* rhombohedral BaRh6Ga12 in R-3m: r2SCAN meta-GGA average volume per atom 17.0 Å^3/atom
* monoclinic CsNaBe2F6 in C2/c: HSE06 hybrid DFT computed minimum direct band gap 9.08 eV, computed energy gap including spin-orbit interaction 9.07 eV
* tetragonal GdBi2O4At in P4/mmm: r2SCAN shifted to the HSE06 gap refractive index perpendicular to the c axis at 589 nm 2.94, refractive index along the c axis at 589 nm 2.66
* orthorhombic chromium ditelluride in Cmce: r2SCAN+rVV10 distance between the nearest chromium and tellurium atoms 2.69 Å
* Au2InSb in Amm2: r2SCAN meta-GGA abs. cross section per particle volume (small sphere in water, 400–700 nm) 11 μm²/μm³, abs. cross section per particle volume (small sphere in water, 700–1350 nm) 1.9 μm²/μm³
* orthorhombic Ca2Pd2Sn in Fdd2: r2SCAN meta-GGA CIELAB lightness L* 80, CIE a* 2, CIELAB b* 6, C* (CIELAB color) 6
* tetragonal BaSc2Sn2O in P4/mmm: r2SCAN meta-GGA imaginary part of the interband dielectric function at 3 eV 9.1, imaginary part of the interband dielectric function at 5 eV 8.7
* orthorhombic ZrP2Se7 in Fddd: r2SCAN+rVV10 distance between the nearest phosphorus and selenium atoms 2.17 Å, distance between the nearest zirconium and selenium atoms 2.77 Å